DFT results

1. MgCu2O4 [I41/a, #88], 3 GPa: DFT-PBE lattice parameter a 5.398 Å, c-axis length 9.371 Å, volumetric mass density 5.239 g/cm³, average nearest-neighbor distance ⟨dNN⟩ 1.888 Å, shortest Mg–neighbor distance in the first coordination shell 2.188 Å, longest Mg–neighbour distance in the first coordination sphere 2.337 Å
2. AgCrS2 [C2/m]: DFT-PBEsol lattice parameter a 14.76 Å, b lattice parameter 3.434 Å, c-axis length 5.743 Å, volumetric mass density 5.165 g/cm³, average nearest-neighbor distance ⟨dNN⟩ 2.343 Å, β (conventional cell) 98.32 °
3. GaAlAsSb [R3m, #160], biaxially strained by +1% in the (0001) plane: DFT-PBE lattice parameter a 4.289 Å, c-axis length 20.67 Å, volumetric mass density 4.439 g/cm³, average nearest-neighbor distance ⟨dNN⟩ 2.553 Å, shortest Ga–neighbor distance in the first coordination shell 2.591 Å, longest Ga–neighbour distance in the first coordination sphere 2.689 Å
4. ordered Si0.5Sn0.5 [Pmma, #51]: DFT (LDA) lattice parameter a 4.147 Å, b lattice parameter 4.221 Å, c-axis length 5.978 Å, volumetric mass density 4.659 g/cm³, average nearest-neighbor distance ⟨dNN⟩ 2.496 Å, shortest Si–neighbor distance in the first coordination shell 2.418 Å